First-principles data

| Compound | Symmetry | System | experiment | Functional | Remark | Result |
|---|---|---|---|---|---|---|
| Sr2Au2PAs | P-6m2 | (11-20) surface, 4.4 Å film | - | r2SCAN meta-GGA | - | ionization energy 3.69 eV |
| ordered Hg<sub>0.5</sub>Zn<sub>0.5</sub>Te | Pmn2<sub>1</sub> | - | - | HISS+SOC | - | calculated band gap 0.89 eV |
| MnPtCu<sub>2</sub> | I4/mmm | - | - | HSE06 hybrid DFT | doubtful: it includes the strain energy of another functional's geometry | formation energy -0.36 eV/atom |
| CaPt<sub>4</sub>Au<sub>8</sub> | C2/m | substitutional Ag impurity at the Au site (Ag<sub>Au</sub>) (next to 6 Au and 4 Pt), 1 in 16 | - | HSE06 hybrid DFT | - | substitution energy 0.05 eV |
| BaO<sub>2</sub> | Cmce | - | - | HSE06 hybrid DFT | - | calculated widest gap near the Fermi level 4.417 eV; calculated gap between filled and empty levels 4.417 eV |
| Mg<sub>3</sub>V<sub>2</sub>O<sub>8</sub> | Cmce | substitutional Ti impurity at the vanadium site (Ti<sub>V</sub>), 1 in 4 | - | DFT (PBEsol) | - | net spin moment of the cell 1 μB; largest spin moment on one atom 0.246 μB |
| AlInSi<sub>2</sub>S<sub>6</sub> | P312 | - | - | rev-vdW-DF2 | - | volume 20.7 Å³/atom |
| ilmenite CdSnO<sub>3</sub> | R-3 | neutral Sn-on-Cd antisite defect (Sn<sub>Cd</sub>), 40-atom cell | undoped CdSnO3 (ilmenite, R-3): band gap = 3.07 eV | DFT (PBEsol) | - | calculated widest gap near the Fermi level 0.691 eV; calculated gap between filled and empty levels 0.514 eV |
| Sn<sub>5</sub>Ge<sub>5</sub>Si<sub>2</sub> | P3m1 | substitutional Al impurity at the Ge site (Al<sub>Ge</sub>) (site 1 of 5), 1 in 15 | - | TM | doubtful | net spin moment of the cell 0.337 μB; largest spin moment on one atom 0.023 μB |
| Hf3ZrRu4 | Pmmm | neutral Ru vacancy (next to 8 Hf), 32-atom cell, from the pure elements | - | PET-MAD-S 1.6 (machine-learned potential) | - | formation energy 2.38 eV |
| BaSr2CaSb2O | I4mm | (100) surface, 9.9 Å film | - | r2SCAN meta-GGA | - | electron affinity 1.91 eV |
| CaPd<sub>2</sub>Au<sub>4</sub> | I4/mmm | substitutional Zn impurity at the Pd site (Zn<sub>Pd</sub>), 1 in 8 | - | r2SCAN+SOC | doubtful: it includes the strain energy of another functional's geometry | substitution energy -0.58 eV |
| CaTiNbIr<sub>2</sub> | I-4m2 | substitutional Ba impurity at the Ca site (Ba<sub>Ca</sub>), 1 in 5 | - | HSE12s | - | density of states within about 0.4 eV of the Fermi level 0.542 states/eV per atom |
| Ga<sub>3</sub>B<sub>5</sub>N<sub>7</sub>As | R3m | substitutional Be impurity at the B site (Be<sub>B</sub>) (site 3 of 5), 5% Be | - | r2SCAN+D3(BJ) | - | lattice constant a 2.745 Å; lattice constant c 65.80 Å; mean distance from the doped site to its 4 nearest neighbours 1.719 Å; change in volume per atom 0.744 % |
| Ti<sub>3</sub>Ir<sub>2</sub>Pd | P4/mmm | (101) surface plane, 11.1 Å film | - | HSE06 hybrid DFT | - | work function 4.07 eV |
| La<sub>4</sub>PdNi | P4/mcc | (101) surface plane, 4.7 Å film | - | HSE03 | - | work function 2.71 eV |
| MgC<sub>2</sub> | P4<sub>2</sub>/mnm | substitutional As impurity at the Mg site (As<sub>Mg</sub>), 1 in 16 | - | HSE06 hybrid DFT | - | net spin moment of the cell 1 μB; largest spin moment on one atom 0.350 μB |
| HfCoNi<sub>3</sub>Ga<sub>3</sub> | I2<sub>1</sub>2<sub>1</sub>2<sub>1</sub> | - | - | r2SCAN meta-GGA | - | mean distance from Ni to its 14 nearest neighbours 2.720 Å |
| Sc<sub>6</sub>RuP<sub>2</sub> | P31m | neutral H at an interstitial site (H<sub>i</sub>), 27-atom cell, from the pure elements | - | PET-MAD-S 1.6 (machine-learned potential) | - | formation energy -0.51 eV |
| ordered MgS<sub>0.25</sub>Te<sub>0.75</sub> | Pmm2 | neutral Te-on-S antisite defect (Te<sub>S</sub>), 32-atom cell | - | HSE06 hybrid DFT | - | calculated widest gap near the Fermi level 2.872 eV; calculated gap between filled and empty levels 2.872 eV |
| In5AlP6 | Pmm2 | - | - | HSE06 hybrid DFT | - | calculated widest gap near the Fermi level 1.745 eV; calculated gap between filled and empty levels 1.745 eV |
| CsLiHgSe<sub>2</sub> | I-4m2 | substitutional Zn impurity at the Li site (Zn<sub>Li</sub>), 1 in 5 | - | SOGGA | - | calculated widest gap near the Fermi level 0.817 eV; calculated gap between filled and empty levels 0.000 eV |
| Rb<sub>4</sub>Al<sub>2</sub>InGa<sub>3</sub> | Cm | - | - | DFT (PBEsol) | - | formation energy -0.08 eV/atom |
| Ga2Te5 | C2/m | sheet, 2 layers | - | r2SCAN+D3(BJ) | - | ionization energy 5.04 eV |